C6H16ClN (P31c, No. 159), external pressure of 2 GPa by TM => calculated electronic band gap 6.16 eV
AgCoBa2N (P4/mmm, No. 123) by GGA-PBEsol => density of states within about 0.2 eV of the Fermi energy 0.455 states/eV per atom, polycrystalline shear modulus in the Voigt-Reuss-Hill approximation 31.20 GPa, Young's modulus (Voigt–Reuss–Hill average) 80.42 GPa, elastic constant C11 107.5 GPa, elastic constant C12 24.79 GPa, elastic constant C13 24.23 GPa
C10H8I2F2N2Pt (P-1, No. 2), external pressure of 0.5 GPa by rVV10 (remark: doubtful) => CBM effective mass 1.38 m_0
ScSeCl (Pmmn, No. 59) by r2SCAN50 => calculated electronic band gap 4.95 eV
orthorhombic perovskite potassium niobate, external pressure of 10 GPa by r²SCAN (remark: doubtful) => harmonic mean of the directional hole effective masses 1.425 m_0
magnesium metaphosphate (P-31m, No. 162) by r²SCAN => harmonic mean of the directional hole effective masses 2.636 m_0, polycrystalline shear modulus in the Voigt-Reuss-Hill approximation 125.2 GPa, Young's modulus (Voigt–Reuss–Hill average) 307.8 GPa, elastic constant C11 530.1 GPa, elastic constant C12 160.6 GPa
Hf4TeS (Amm2, No. 38) by r2SCAN-L (remark: doubtful: it includes the strain energy of another functional's geometry) => energy relative to the P-6m2 ordering with 0% unlike pairs 36.81 meV/atom
Hf4NbMoN6 (Amm2) by HSE06 => calculated electronic band gap 0.00 eV